DFT results

- α-cristobalite SiO2(101) surface with 4.9 single silanol groups per nm², band of the bend of CH bonded to two C and Hf (mixed with the C-C stretch of CH bonded to two C and Hf; the 3rd highest in wavenumber of 5 such; 2 modes per cell) at the reacting site after the step O-Hf(C5H5)(NMe2)(OH)* + H2O → O-Hf(C5H5)(OH)2* + HNMe2 (earlier: HfCp(NMe2)3 binds at O-H and loses NMe2 as HNMe2, then H2O replaces the grafted group's NMe2 with OH, releasing HNMe2), 1.6 nm² cell: DFT (PBEsol) (remark: not checked against measurements; the product may have lower forms) IR band intensity per simulation cell (electric field along the surface normal) 5.0 km/mol